First-principles data

1. orthorhombic RbNbS₃ (space group Cmc2₁), (010) facet, slab thickness = 6.1 Å: HSE06 computed band gap 0.90 eV
2. Zr3Pd5 (space group P4/mmm), (110) surface, 7.3 Å film: GGA-PBEsol computed band gap 0.00 eV
3. Ti2Nb (space group I4/mmm), (001) surface, 13.1 Å film: r²SCAN mean distance to the closest neighbouring atom 2.802 Å, z_max − z_min of the slab's atomic positions 11.62 Å, minimum interatomic distance 2.781 Å
4. tetragonal barium zirconate (space group I4/mcm): HSE06+BSE Eb^exc of the direct-exciton ground state 0.507 eV, refractive index at λ = 589 nm from the Bethe–Salpeter equation 2.170
5. monoclinic Rb₂HOBr (space group P2₁/m): HSE06 minimum interatomic distance 0.961 Å
6. rhombohedral ordered GeS₀.₅Se₀.₂₅Te₀.₂₅ (space group R3m), (11-20) facet, slab thickness = 7.8 Å: GGA-PBEsol computed band gap 0.78 eV
7. trigonal Sr₆ZnBi₂ (space group P31m), neutral Sr vacancy (11-fold site), periodic cell with 27 atoms: GGA-PBEsol (remark: doubtful: the average over energy may be far from the value at the Fermi level itself, and can even change the other way) DOS within ~0.4 eV of EF 0.515 states/eV per atom
8. L12 PdCu3 (space group Pm-3m): LDA DOS within ~0.4 eV of EF 0.383 states/eV per atom
9. tetragonal AgInGeS₄ (space group I-4), Cl-on-S substitution, substitution level 1/20: GGA-PBEsol computed energy of the lowest unoccupied state relative to the highest occupied state 0.203 eV
10. MgZrSn (space group P4/nmm), (100) surface, 10.2 Å film: HSE12 E_vac − EF 3.81 eV
11. orthorhombic lithium metagermanate (space group Imm2): GGA-PBEsol electron band mass 0.47 m₀
12. Sc3BiS6 (space group P21/m), (010) surface, 3.8 Å film: GGA-PBEsol ionization energy 6.24 eV
13. tetragonal ordered Cd₀.₄Zn₀.₆S₀.₈Se₀.₂ (space group I-4m2): HSE06 computed direct gap Eg,dir 2.518 eV
14. tetragonal WFe₅Al₄ (space group P4/mmm), (101) facet, slab thickness = 11.3 Å: GGA-PBEsol γ_surf 2.82 J/m²
15. tetragonal Ir₂CuZn₅ (space group I4/mmm), Ru-on-Ir substitution, substitution level 1/8: GGA-PBEsol DOS within ~0.4 eV of EF 0.344 states/eV per atom
16. monoclinic Ta₃NbV (space group C2/m), (100) facet, slab thickness = 6.6 Å: r²SCAN+SOC (remark: doubtful: it includes the strain energy of another functional's geometry) γ_surf 2.78 J/m²
17. rhombohedral Mo₄C₃ (space group R3m): HSE12 DOS within ~0.2 eV of EF 0.341 states/eV per atom
18. tetragonal uranium oxysulfide (space group P4/nmm), (100) facet, slab thickness = 9.4 Å: TASK net magnetic moment μ 0.67 μB per atom
19. D022 TaPd₃, In-on-Pd substitution (site 1 of 2), substitution level 1/27: MS-PBEl DOS within ~0.4 eV of EF 0.391 states/eV per atom
20. cubic Ra₂ZnTeO₆ (space group Fm-3m), Sb-on-Zn substitution, substitution level 1/4: GGA-PBEsol substitution energy E_sub 0.67 eV
21. orthorhombic Ca₂Ga₂O₅ (space group Ima2), Cd-on-Ga substitution (4-fold site), 12.5% Cd doping: PBE0-1/3 (remark: doubtful) net μ_spin per cell 1 μB
22. monoclinic Ta₇Se₁₂ (space group C2/m), isolated sheet, 2 layers thick: HISS E_vac − EF 5.76 eV
23. orthorhombic Sr₅Au₂Ag (space group Fmmm), In-on-Au substitution (site 2 of 2), substitution level 1/8: optB88-vdW DOS within ~0.4 eV of EF 0.690 states/eV per atom
24. tetragonal Fe₂CoPt₂Ni (space group P4mm), (110) facet, slab thickness = 7.5 Å: r²SCAN E_vac − EF 4.83 eV
25. Ba2Pt3CuGe4 (space group C222), Ni substituting for Pt (4-fold site), 1 in 9: vdW-DF3-opt1 DOS within ~0.4 eV of EF 0.529 states/eV per atom
26. orthorhombic ThCrS₃ (space group Pnma), (100) facet, slab thickness = 7.1 Å: r²SCAN (remark: not the ground state; doubtful: the cells may differ in a second way, such as a distortion that only some of them made, so their differences needn't come from the stated change) γ_surf 0.76 J/m²
27. NaAlP₂Se₆, isolated sheet: WC computed largest energy gap near the Fermi level 2.246 eV, computed energy of the lowest unoccupied state relative to the highest occupied state 2.246 eV
28. Sr3GeO (space group Pnma), (100) surface, 14.2 Å film: GGA-PBEsol electron affinity (EA) 1.85 eV
29. orthorhombic aluminum tetraoxycarbide (space group Cmc2₁): DD-r²SCANH computed largest energy gap near the Fermi level 6.614 eV, computed energy of the lowest unoccupied state relative to the highest occupied state 6.614 eV
30. tetragonal V₄MoMn₅ (space group P4/mmm), (110) facet, slab thickness = 4.0 Å: r²SCAN E_vac − EF 4.65 eV
31. hexagonal La₃AuGa₃Ge₂ (space group P-62m), (10-10) facet, slab thickness = 18.9 Å: r²SCAN+D3(BJ)-ATM+SOC E_vac − EF 2.48 eV
32. orthorhombic MgZrN₂ (space group Pnma), (001) facet, slab thickness = 11.1 Å: PET-OMat-S (machine-learned potential) γ_surf 1.38 J/m²